At the PBEsol+U+V (U and V by linear response) level, delafossite CoCuO₂ in R-3m, #166 (element: Co) shows a maximum atomic moment m_max within PBEsol+U+V of 0.00 Bohr magnetons.